DFT results

When MoSe2Te6V3 (space group P3m1, trigonal) (at the lattice parameters of W3MoSe2Te6) is calculated with rVV10, the magnetic moment per atom is 0.24 μB/atom. When CuO6V2 (space group P-1, triclinic) (-1% axial strain in the [001] direction) is calculated with HSEsol, the magnetic moment per atom is 0.11 μB/atom.